Calculated properties

Crystal; Space group; Method; Density of electronic states g(E) within roughly 0.4 eV on either side of the Fermi level [states/eV per atom]; Total-energy difference E − E_P4/mmm [meV/atom]
cubic GaSb; #205; DFT-PBEsol; 0.178; -152.6